Calculated properties

GGA-PBEsol run on ordered K0.5Rb0.5YCdAs2 (space group Cm), (001) biaxial strain, ε = +3% finished: calculated band gap E_g = 0.57 eV
GW (G₀W₀@LDA) run on strontium tin oxide (SrSnO3) (space group Pm-3m), at the lattice parameters of SrTiO3 finished: calculated band gap E_g = 5.37 eV; vs experiment: unstrained SrSnO3 (Pnma): band gap 4.16 eV
GW (G₀W₀@PBE) run on Al3BN4 (space group P3m1), at p = 4 GPa finished: calculated band gap E_g = 6.09 eV
GGA-PBE run on magnesium aluminum boride (MgAl3B8) (space group Pmmm), (001) biaxial strain, ε = +1.2% finished: calculated band gap E_g = 0.00 eV
HSE03 run on Sc4AsN3 (space group Cm) finished: calculated band gap E_g = 1.75 eV
GFN1-xTB (tight binding) run on B6N5As (space group R32), at p = 1.5 GPa finished: calculated band gap E_g = 1.91 eV
LDA (VWN) run on NbNi3 intermetallic (space group Pmmn), (010) biaxial strain, ε = +2.4% finished: calculated band gap E_g = 0.00 eV
PBE0 run on VBrCl (space group Cm), at p = 0.5 GPa finished: calculated band gap E_g = 4.74 eV
GGA-PBEsol run on Ga7PAs6 (space group R3), at the lattice parameters of In7PAs6 finished: calculated band gap E_g = 0.00 eV
PBE+D3(BJ) run on mercury selenide (HgSe2) (space group Pa-3) finished: calculated band gap E_g = 0.00 eV
GGA-PBEsol run on manganese gallium nitride (Mn3GaN) (space group P4/mmm), +3% biaxial strain in (001), no Poisson relaxation (remark: not the ground state) finished: calculated band gap E_g = 0.00 eV
HSE06 hybrid DFT run on AuCuO (space group Cmme) (remark: doubtful: the step to a band edge, which was taken from another method's bands, may not hold here) finished: calculated band gap E_g = 1.38 eV